1. Ba2S3 in I41md, tetragonal: DFT (r2SCAN) volume per atom 29 Å3/atom